First-principles data

With r2SCAN, we obtain for Ba₃Sn₂Ge₂ (Immm) (constrained to the Ba₃Ga₂Ge₂ lattice) a mean nearest-neighbor separation of 2.967 angstrom and a ⟨d_NN⟩ (Sn site, 3-fold coordination) of 2.712 angstrom.